Computed values

Compound; Symmetry; System; Theory; Remark; Result
Ag8Sb (100); I4/mmm; film thickness 8.7 Å; r2SCAN+SOC; doubtful; work function 4.25 eV
CaGeZn (11-20); P-6m2; film thickness 8.4 Å; vdW-DF3-opt2; -; density of states within about 0.2 eV of the Fermi level 0.221 states/eV per atom
Fe2Ge; I4/mmm; -; PBEsol; -; calculated band gap 0.00 eV
AsMnS4; -; tin dopant on an arsenic site (Sn_As) in a sheet, 1 of 6 replaced; LDA; -; work function 5.67 eV
GaPd9Zr2; P4/mmm; hafnium dopant on a zirconium site (Hf_Zr), 1 of 4 replaced; optB88-vdW; -; density of states within about 0.4 eV of the Fermi level 0.338 states/eV per atom
MnO5SiZn; P-1; rhenium dopant on a manganese site (Re_Mn) (site 1 of 2), 1 of 4 replaced; HSE06; "not the ground state; doubtful: it includes the strain energy of another functional's geometry"; substitution energy -0.13 eV
B2NP (100); Pmn2_1; film thickness 10.0 Å; r2SCAN; -; ionization energy 5.54 eV
Au5BiS4; P-1; arsenic dopant on a sulfur site (As_S) (2-fold site), 1 of 12 replaced; r2SCAN; -; substitution energy 0.82 eV